* m-zirconia, complex of Zr-site Al and O-site C, charge 0, spin 1/2, on the O site with 3 Zr at a mean 2.09 Å, about C1 symmetry, nucleus: O with 3 Zr at 2.10 to 2.19 Å, 2.76 Å from the atom with the most spin: hybrid DFT (HSE06) (remark: this charge is never the stable one) isotropic hyperfine parameter a for ¹⁷O -13.9 MHz, anisotropic ¹⁷O hyperfine coupling constant b (A∥ = a + 2b) -5.33 MHz, quadrupolar coupling constant χ of oxygen-17 0.69 MHz, quadrupole asymmetry parameter 0.62, net spin within the atom's Voronoi cell 0.035 electrons, site-projected net spin of s character (PAW sphere) 0.002 electrons
* monoclinic gallium oxide, complex of Ga-site Mg and Ga-site Zn, lowest formation energy configuration for each q: hybrid DFT (HSE06) (remark: the spin is unsure; the supercell may bias an open shell's anisotropy; not checked against measurements) lowest eigenvalue of the elastic dipole tensor in charge state 0 (positive for lattice expansion) 3.6 eV, intermediate eigenvalue of the elastic dipole tensor in charge state 0 (positive for lattice expansion) 9.5 eV, maximum eigenvalue of the elastic dipole tensor P_ij for q = 0 (positive = expansive) 13.2 eV
* diamond cubic silicon (Fd3̄m), substitutional Cl dopant, q = +2, S = 1/2, no scattering by free electrons or holes: r2SCAN + T-matrix and Boltzmann transport (remark: this method missed its lab check on dopants that give free carriers; leaves out scattering by the defect's spin or reorientation; rough, as it's largely extrapolated to long waves; rough, as an atom is too loosely held to be harmonic; its structure depends on the supercell's size) κ_ph (T = 300 K, n_def = 1 × 10²¹ cm⁻³) 11.1 W/(m·K)
* amine-functionalized monoclinic HfO₂(001) (3.8 bridging NH₂ per nm², 3.8 bridging OH per nm²), band of the umbrella of CH3 bonded to Si (3 modes per cell) at the reacting site after the step N-H* + SiMe3(NMe2) → N-SiMe3* + HNMe2, cell area 1.1 nm²: rev-vdW-DF2 (remark: not checked against measurements; the product may have lower forms) infrared band strength per cell for out-of-plane polarisation 11 km/mol
* interfacial Zr in the Mo(110)/Ti-TiN(111) coincidence interface (Ti-terminated TiN), solute coverage 1 atom per 0.98 nm², 14:13 coincidence cell, 0.8° rotation, TiN strained 0.2% and -2.7%: DFT (r2SCAN) (remark: not checked against measurements; an idealized interface, with no sites tried inside the TiN) surface segregation energy, substitutional solute in bulk Mo to the Mo fracture surface, negative if bound -1.07 eV
* α-gallium nitride, complex of Ga-site In and interstitial F, lowest formation energy configuration for each q: DFT (r2SCAN) (remark: not checked against measurements) minimum principal component of the elastic dipole tensor, charge state -1, Fermi level at the valence band maximum (positive for expansion) 17.3 eV, middle of the three eigenvalues of the elastic dipole P, charge state q = -1, Fermi level pinned at the VBM, P > 0 for expansion 18.6 eV, largest eigenvalue of the defect force-dipole tensor at charge -1, with the Fermi level at the valence band edge (positive when the defect expands the lattice) 19.7 eV
* clean (101̄0) facet of AlN, ordered monolayer of the sulfonic acid C12H26O3S (R-SO3H → RSO3* + H*, R = dodecyl, H* on a surface anion), 2.59 molecules per square nanometre, with 2 in the computational cell: rev-vdW-DF2 (remark: this kind of calculation missed its lab check) film thickness from the topmost atom of the uncoated substrate to the topmost atom of the monolayer, ignoring hydrogen 10.2 Å
* gas-phase dissociative electron attachment e⁻ + LaEt2(OH) → LaEt2 + OH⁻: CCSD(T)//ωB97X-D3(BJ) (remark: not checked against measurements) reaction threshold energy from thermochemistry at 0 K 3.60 eV